Simulation summary

KClF6 (R-3, #148)
functional: r2SCAN+D4
lowest optical phonon frequency at Γ (imaginary shown as negative): 71.15 1/cm
average high-frequency dielectric constant: 2.507
orientationally averaged refractive index in the long-wavelength limit: 1.583
optical anisotropy Δn (ne − no): 0.034

CoPtNi2 intermetallic (P4/mmm, #123)
functional: SCAN
remark: doubtful: it includes the strain energy of another functional's geometry
formation energy per atom: -0.16 eV/atom